With Stillinger-Weber (force field), we obtain for Hg2 S2 Te3 Zn3 in R3m an arithmetic mean of the Voigt and Reuss shear moduli of 22.93 GPa, an E_VRH of 61.63 GPa, an elastic stiffness coefficient c11 of 101.0 GPa, an elastic stiffness coefficient c12 of 53.16 GPa, an elastic stiffness coefficient c13 of 46.20 GPa and an elastic stiffness coefficient c33 of 99.53 GPa. Calculations on Co1 Ir8 in I4/mmm with GFN1-xTB (tight binding) yield a bulk modulus B of 174 GPa. Calculations on Cr1 Nb5 in Cmmm with r2SCAN yield a lattice parameter a of 4.708 Å, a unit-cell edge length b of 13.33 Å, a lattice parameter c of 3.237 Å, a ρ of 8.445 g/cc and a nearest-neighbor distance averaged over all atoms of 2.683 Å. With HSE06, we obtain for cubic CaSiO₃ perovskite (-4.5% uniaxial strain along [001]) an electron effective mass of 0.39 mₑ.